DFT results

Ta7Nb2 in P-3m1
functional: r²SCAN
volume-normalised absorption cross-section of a small spherical particle in water over 400–700 nm: 18 μm²/μm³
volume-normalised absorption cross-section of a small spherical particle in water over 700–1350 nm: 3.7 μm²/μm³

La6MgCo2 in C2/m
functional: r²SCAN
volume-normalised absorption cross-section of a small spherical particle in water over 400–700 nm: 16 μm²/μm³
volume-normalised absorption cross-section of a small spherical particle in water over 700–1350 nm: 4.5 μm²/μm³

Sr2Rh2Zn15 in R-3m
functional: r²SCAN
volume-normalised absorption cross-section of a small spherical particle in water over 400–700 nm: 16 μm²/μm³
volume-normalised absorption cross-section of a small spherical particle in water over 700–1350 nm: 3.3 μm²/μm³

Ba2AuGeSi2 in Fmmm
functional: r²SCAN
volume-normalised absorption cross-section of a small spherical particle in water over 400–700 nm: 12 μm²/μm³
volume-normalised absorption cross-section of a small spherical particle in water over 700–1350 nm: 5.7 μm²/μm³